1. Ir5Al4Ge [P4/mmm], -1% uniaxial strain along [110]: r2SCAN lowest optical phonon at the zone centre (negative if imaginary) 27.69 cm⁻¹
2. CaPdSn [P4/nmm], with the lattice vectors of CaNiSn: r2SCAN lowest optical phonon at the zone centre (negative if imaginary) 64.64 cm⁻¹
3. SnSi3 [R3m]: r2SCAN lowest optical phonon at the zone centre (negative if imaginary) 52.11 cm⁻¹
4. CsKS2 [Imm2]: SevenNet-0 (machine-learned potential) lowest optical phonon at the zone centre (negative if imaginary) 69.99 cm⁻¹
5. La2PtAg [P4/mmm]: PBEsol lowest optical phonon at the zone centre (negative if imaginary) 50.92 cm⁻¹
6. Hg2SSe [P-4m2]: Stillinger-Weber (force field) lowest optical phonon at the zone centre (negative if imaginary) 46.28 cm⁻¹
7. MoGeAs [P4/nmm]: PBEsol lowest optical phonon at the zone centre (negative if imaginary) 122.4 cm⁻¹
8. PdAl2 [Fm-3m]: r2SCAN lowest optical phonon at the zone centre (negative if imaginary) 241.1 cm⁻¹
9. CuAgZnSiSTe3 [P1], -0.8% (001) biaxial strain: HSE06 lowest optical phonon at the zone centre (negative if imaginary) 47.07 cm⁻¹
10. rock-salt zinc monoxide [Fm-3m], +0.5% axial strain in the [001] direction: LDA lowest optical phonon at the zone centre (negative if imaginary) 226.4 cm⁻¹
11. BaSr3O4 [Pm-3m], +2% (001) biaxial strain: SevenNet-0 (machine-learned potential) lowest optical phonon at the zone centre (negative if imaginary) 35.94 cm⁻¹
12. V4GaC2As [P-6m2]: PET-OMAD-S (machine-learned potential) lowest optical phonon at the zone centre (negative if imaginary) 109.2 cm⁻¹